[PW91] monoclinic ordered BaZn0.5Cd0.5OSe (#6): harmonic average of the effective mass of holes over crystal directions = 0.531 mₑ
[HSE06@PBE] trigonal Al2As3In (#156), (11-20)-oriented surface, 8.2 Å slab: ionisation energy = 5.6 eV
[SevenNet-l3i5 (machine-learned potential)] wurtzite BP, As incorporated on the P sublattice (AsP), 1 of 18 replaced: substitution energy = 1.0 eV
[PBEsol] monoclinic AlGaInO6Sc (#8): average volume per atom = 11 Å³ per atom
[PBE] CIY, Br incorporated on the I sublattice (BrI) in a sheet, 1 of 8 replaced: substitution energy = -0.6 eV
[BLYP] trigonal ordered Mg0.5Zn0.5O (#156), neutral missing O atom (VO) (site 5 of 6), relative to the pure elements, supercell of 36 atoms (remark: doubtful: it includes the strain energy of another functional's geometry): defect formation energy = 5.5 eV
[PBEsol] monoclinic AuIn2Sb2 (#13), (001)-oriented surface, 11.4 Å slab: surface energy per unit area = 0.5 J/m2
[PBE] tetragonal CoHfNiSi2 (#119), (100)-oriented surface, 3.7 Å slab: vacuum work function = 4.4 eV